Si4O5N2/Si(001) interface with a nearby nitrogen vacancy, d = 0.4 Å from interface 1 into a-Si4O5N2, local coordination 3 × Si by HSE06 (remark: one site in one model; the defect moves or rebonds away from this site; this method missed its lab check; includes rebonding) → vertical transition level relative to the Si valence band maximum, q = 0 → +1 0.32 eV, reorganization energy in the final charge state, q = 0 → +1 0.71 eV, mass-weighted structural difference between the equilibrium geometries in charge states +1 and 0 9.8 amu^½ Å